Computed values

Task: estimate the rev-vdW-DF2 result for the reaction Ir(C2H4)2(Cp)* → Ir(C2H4)2* + (Cp)* on Ir(111) precovered with 5.6 CO per nm² (1.61 nm² cell) (remark: DFT didn't follow the whole path).
Answer: r(Ir···C) of the scissile bond in the transition structure 3.55 Å, abs(ν_imag) at the TS, rigid slab 21 1/cm, Bader charge on the adsorbate in the transition state (net) 0.56 e and ZPE(TS) − ZPE(reactant state) -0.02 eV